H_i point defect near the interface of a-Al2O3 on a-InGaZn4O7, within amorphous Al2O3, 1.5 Å off interface 2, attached to 1 O in charge state q = +1, to 2 In in charge state q = -1 by HISS (remark: one site in one model; one charge is only metastable; its depth differs with its charge; the same calculation in HSE06 missed its lab check) => (+1/-1) charge transition level above the VBM of amorphous InGaZn4O7 3.92 eV
O-deficient site (V_O) with 2 H added, close to the a-HfO2/a-InGaZn4O7 interface, distance from interface 1 into the amorphous HfO2: 1.0 Å by HISS (remark: one site in one model; a metastable level in HSE06; the same calculation in HSE06 missed its lab check) => (+1/0) charge transition level above the VBM of amorphous InGaZn4O7 1.71 eV